| Crystal | Space group | Case | Method | Result |
|---|---|---|---|---|
| Al2CS | No. 156 | cell parameters taken from Ga2CS | PET-OMat-S (machine-learned potential) | K0 58 GPa |
| simple cubic Bi | - | at 3 GPa | PBE+SOC | density of states N(E) averaged over approximately EF ± 0.2 eV 0.574 states/eV per atom; average Fermi velocity 12.38 10⁵ m/s |